Simulation summary

PBE+U gives hexagonal RbCrS₂O₆ (space group P6₃mc) a calculated k-mesh bandgap (can be wider than the actual bandgap, values under 0.1 eV given as 0) of 2.42 eV.
DFT-PBE gives hexagonal DyMn₆Ge₄Si₂ (space group P6/mmm) (remark: 4f levels left out) a calculated k-mesh bandgap (can be wider than the actual bandgap, values under 0.1 eV given as 0) of 0.00 eV.
DFT-r2SCAN predicts that monoclinic LiAg₃V₄O₁₂ (space group Cm) has a calculated k-mesh bandgap (can be wider than the actual bandgap, values under 0.1 eV given as 0) of 1.57 eV.
PBE+U predicts that monoclinic Eu₂Pd₄Bi₅ (space group P2₁/m) has a calculated k-mesh bandgap (can be wider than the actual bandgap, values under 0.1 eV given as 0) of 0.00 eV.